Computed values

Calculations on SrSn₃ [R3̄m] (r2SCAN-relaxed structure) with DFT-r2SCAN yield an average Fermi velocity of 6.31 ×10⁵ m/s.
Calculations on ZrNi4P2 [P42/mnm] (r2SCAN structure) with DFT-HSE06 yield an average Fermi velocity of 4.06 ×10⁵ m/s.
Calculations on Hf₃Sb [I4̄] (r2SCAN-relaxed structure) with LAK yield an average Fermi velocity of 2.08 ×10⁵ m/s.
With DFT-r2SCAN, we obtain for Lu2Au [Pnma] (r2SCAN structure, axes b < a < c) an average Fermi velocity of 3.40 ×10⁵ m/s.